First-principles data

TiNH in F-43m, #216 | hybrid DFT (HSE06) | volume 8.3 Å³ per atom
SnGeSi4 in P3m1, #156, at 4 GPa | GFN1-xTB (tight binding) | volume 22.8 Å³ per atom
MgPtSn in F-43m, #216 | PET-MAD-S 1.6 (machine-learned potential) | volume 21.0 Å³ per atom
Ag2InAlS2Se2 in P1, #1 | DFT-PBEsol | volume 23.8 Å³ per atom
ordered RuAs1.5P0.5 in Pm, #6 | DFT (r2SCAN) | volume 16.3 Å³ per atom
Ba4Pb3O10 in I4/mmm, #139 | DFT (r2SCAN) | volume 16.6 Å³ per atom
Cu3Sc3SiSe8 in P-4, #81, biaxial ε∥ = -3.6%, (001) plane | DFT (r2SCAN) | volume 24.1 Å³ per atom
wurtzite MgSe, biaxial ε∥ = -1.5%, (10-10) plane | DFT-PBEsol | volume 25.8 Å³ per atom
Ag2TlPO4 in I-42m, #121 | DFT-PBEsol | volume 14.5 Å³ per atom
NbMoSSe3 in P3m1, #156 | GFN1-xTB (tight binding) (remark: doubtful: it relaxed to a cell whose proportions differ from the given one's by over 8%) | volume 18.2 Å³ per atom
MgHg2Zn3Se6 in P3m1, #156 | MACE-MPA-0+D3(BJ) (machine-learned potential) | volume 25.5 Å³ per atom
InGaZnO4 in R3m, #160, biaxial ε∥ = +0.5%, (10-10) plane | DFT (r2SCAN) | volume 11.8 Å³ per atom